First-principles data

formula  system  functional  remark  binding energy to the surface (negative if bound) [eV]
Hf(NEtMe)4 adsorbed on bare Ru(0001)  coverage 0.63 per nm², intact  r²SCAN+rVV10  this method missed its lab check  -4.03
CF$_{2}$ on fluorinated α-Al$_{2}$O$_{3}$(0001), bridging F density 15.3 × 10¹⁴ cm⁻²  coverage 0.73 per nm², intact  r²SCAN+rVV10  not checked against measurements  -0.18
SiMe4 adsorbed on α-cristobalite SiO2(101) with 4.9 single silanols per nm²  coverage 0.61 per nm², intact  rev-vdW-DF2//r²SCAN+rVV10  the same calculation in r2SCAN+rVV10 missed its lab check  -0.37
SiH$_{3}$(NiPr$_{2}$) on clean monoclinic ZrO$_{2}$($\bar{1}$11)  coverage 0.75 per nm², intact  rev-vdW-DF2//r²SCAN+rVV10  not checked against measurements  -0.87